- BaZnIn6 (space group P4/mmm), neutral Ba vacancy, 32-atom cell, from the pure elements: PBEsol ΔE_f 2.82 eV
- orthorhombic YNiGa₂ intermetallic (space group #63): r2SCAN+rVV10 E_f -0.72 eV per atom
- GdNi4Ge (space group Cmmm): PBEsol bulk modulus B 162 GPa
- tetragonal CuSr₂O₂ClI(100) surface (space group #107), thickness t = 5.9 Å: BEEF-vdW (remark: doubtful: it includes the strain energy of another functional's geometry) E_surf 0.85 J m⁻²
- BeCu3Se2Te2 (space group C2): PBEsol E_f -0.16 eV per atom
- BaCrO4 (space group Cmcm), (001) surface, 11.9 Å film: r2SCAN EA 4.51 eV
- rhombohedral GeRhTe₃ (space group #148), nanosheet, thickness 1 layer: LDA EA 4.56 eV
- Hf2ZrC2N (space group P3m1), (11-20) surface, 8.1 Å film: LDA density of electronic states g(E) within roughly 0.2 eV on either side of the Fermi level 0.282 states/eV per atom
- tetragonal MgNi₂In intermetallic (space group #123), Li replacing Mg, 1 out of 8: r2SCAN density of electronic states g(E) within roughly 0.4 eV on either side of the Fermi level 0.506 states/eV per atom
- Ta2NbN3 (space group Amm2): LDA (remark: doubtful: it includes the strain energy of another functional's geometry) E_f -1.56 eV per atom
- rutile-type ruthenium oxide, Cd replacing Ru, doped with 25% cadmium: GAM (remark: doubtful: the average over energy may be far from the value at the Fermi level itself, and can even change the other way) density of electronic states g(E) within roughly 0.4 eV on either side of the Fermi level 0.652 states/eV per atom
- tetragonal CaMgAg₅ intermetallic (space group #119): PET-OMAD-S (machine-learned potential) elastic tensor component C44 20.59 GPa, Poisson's ratio ν_H in the Hill approximation 0.334, polycrystalline P-wave velocity 3.813 km/s, isotropic aggregate V_S 1.904 km/s, Θ_D (elastic) 237.9 K
- triclinic magnesium disulfate (space group #2), vanadium replacing S (4-fold site), 1 out of 8: HSE06 unit cell dimension a 4.988 Å, cell length b 7.010 Å, unit-cell parameter c 8.457 Å, average of the 4 shortest interatomic distances from the doping site 1.706 Å, change in average atomic volume 3.451 %
- zinc-blende beryllium polonide(110) surface, thickness t = 8.2 Å: PBEsol EA 3.41 eV
- monoclinic Sn₂Ge₃C (space group #8), neutral vacancy on the Ge sublattice (next to 1 C), cell size N_atoms = 30: SOGGA (remark: doubtful: the average over energy may be far from the value at the Fermi level itself, and can even change the other way) density of electronic states g(E) within roughly 0.4 eV on either side of the Fermi level 0.240 states/eV per atom
- scheelite-type scandium orthovanadate, Mn replacing vanadium, 1 out of 4: PBEsol+U total magnetic moment per cell 1.999 Bohr magnetons, highest spin magnetic moment among all atomic sites 1.985 Bohr magnetons
- rhombohedral tantalum vanadium molybdenum oxide (TaVMo₂O₁₁) (space group #160): TASK effective mass of electrons 0.95 m₀
- orthorhombic Zr₂ScPt₃Zn₃ intermetallic (space group #38): PET-OMAD-S (machine-learned potential) Voigt–Reuss–Hill shear modulus 48.39 GPa, modulus of elasticity (Hill average) 130.2 GPa, maximum zone-centre vibrational frequency of the computational cell 229.3 cm^-1, ScPtZn–ZrPtZn mixing energy (P6̄2m endmembers as reference) 1.787 meV/atom, Poisson's ratio ν_H in the Hill approximation 0.346, polycrystalline P-wave velocity 4.318 km/s
- Co3Ni2 (space group R-3m): r2SCAN average volume per atom 10.7 Å³ per atom
- cubic Ga₄Ni₄RuFe₃Mn₄ (space group #215): HSE06 (remark: doubtful) average volume per atom 13.1 Å³ per atom
- Ca, (0001) film, about 13 Å thick, with Sr for the outermost Ca: PBEsol average nearest-neighbor distance ⟨d_NN⟩ 3.841 Å, thickness between the outermost atoms 9.871 Å, distance from a substituted site to the nearest host atom in the film 3.993 Å
- trigonal ordered HfSe₁.₇₅Te₀.₂₅ (space group #156): optB88-vdW (remark: doubtful: it includes the strain energy of another functional's geometry) E_f -1.34 eV per atom
- monoclinic RhAu₃Cu₄ intermetallic (space group #12), (100) face, thickness t = 10.0 Å: r2SCAN average nearest-neighbor distance ⟨d_NN⟩ 2.594 Å, slab thickness d between the centres of the outermost atoms 8.123 Å, shortest interatomic distance 2.552 Å
- antifluorite disodium selenide, neutral interstitial H, cell size N_atoms = 24: r2SCAN maximum displacement of a host atom from its unrelaxed position 0.069 Å